Computed values

[r²SCAN] silicon(IV) oxide in P3₁21, #152, low-quartz structure, tension ∥ [21̄1̄3], all other σ_ij = 0 (remark: the indices depend on the axes' setting, which may be turned 180° about c from the usual one): length of the most stretched Si–O bond at 15% tensile strain = 1.672 angstrom, length of the most stretched Si–O bond at 17.5% tensile strain = 1.689 angstrom, length of the most stretched Si–O bond at 20% tensile strain = 1.710 angstrom, length of the most stretched Si–O bond at 22.5% tensile strain = 1.734 angstrom, length of the most stretched Si–O bond at 25% tensile strain = 1.762 angstrom, length of the most stretched Si–O bond at 27.5% tensile strain = 1.790 angstrom